Simulation summary

We ran r2SCAN meta-GGA on NbCuS3 (Pnma, orthorhombic) and found that its calculated energy band gap is 0.4 eV.